r2SCAN+rVV10 shifted to the HSE06 gap gives Rh3TeBr7 (space group P3m1, trigonal) a theoretical onset above band gap of 0.10 eV, an onset of direct absorption at 10 per μm of 2.42 eV, a direct absorption at 589 nm of 0.00 per μm and an efficiency of an ideal solar cell 0.5 μm thick by direct absorption of 17.7 %.
r2SCAN+rVV10 gives Na3GeSe3 (space group P21/c, monoclinic) a nearest neighbours (Ge–Se) of 2.35 Å and a nearest neighbours (Na–Se) of 2.87 Å.
r2SCAN+rVV10 predicts that Sr3SiAs4 (space group Pnma, orthorhombic) has an energy of formation of -1.03 eV/atom.
r²SCAN gives YCoSn2 (space group Cmcm, orthorhombic) an electrons per atom (filled shells, Sn 5p) of 2.8 and a band centre from the Fermi level (filled shells, Sn 5p) of -3.48 eV.
r²SCAN predicts that BaMg2PtGe (space group I4mm, tetragonal) has an absorption of a small sphere in water (400 to 700 nm) of 17 μm²/μm³ and an absorption of a small sphere in water (700 to 1350 nm) of 5.3 μm²/μm³.
r2SCAN+U gives Ag2PuO4 (space group Cmmm) a nearest neighbours (Pu–O) of 1.76 Å and a nearest neighbours (Ag–O) of 2.08 Å.
r²SCAN gives CrPd6Te (space group P4/mmm, tetragonal) a states at Fermi level with spin-orbit coupling of 0.97 per eV per atom.
r²SCAN predicts that Ca2RuAgN (space group P4/mmm) has an elastic constant (C11) of 128 GPa, an elastic constant (C12) of 19.1 GPa, an elastic constant (C13) of 45.2 GPa, an elastic constant (C33) of 379 GPa, an elastic constant (C44) of 31.6 GPa and an elastic constant (C66) of 21.2 GPa.
r²SCAN predicts that YNi2Cu (space group R-3m, rhombohedral) has an interband ε2 (0.5 eV) of 71, an interband ε2 (0.75 eV) of 52, an interband ε2 (1 eV) of 21, an interband ε2 (1.25 eV) of 21, an interband ε2 (1.5 eV) of 24 and an interband ε2 (2 eV) of 18.
r²SCAN predicts that LiAmSiO4 (space group P21/c, monoclinic) has a field gradient Vzz (Li) of -0.184 ×10²¹ V/m², a field gradient's asymmetry (Li) of 0.27, a quadrupole coupling size (Li) of 0.178 MHz, a highest NQR line (Li) of 0.090 MHz, a field gradient Vzz (Si) of 2.01 ×10²¹ V/m² and a field gradient's asymmetry (Si) of 0.38.
r²SCAN gives HfZr3Au2 (space group P4mm, tetragonal) a wavelength (dip in reflectance) of 520 nm and a reflectance (dip in reflectance) of 54 %.
r²SCAN predicts that Sr2Cu2SbP (space group P-6m2) has an elastic constant (C11) of 130 GPa, an elastic constant (C12) of 42.5 GPa, an elastic constant (C13) of 34.1 GPa, an elastic constant (C33) of 82.1 GPa and an elastic constant (C44) of 35.8 GPa.